Ag substituting for Cu at the Σ5 (310)[001] symmetric tilt grain boundary in θ-CuAl2, one solute atom per 0.91 nm² by r²SCAN (remark: not checked against measurements) → segregation energy from a substitutional site in bulk CuAl2 (negative if bound) (most stable site) -0.09 eV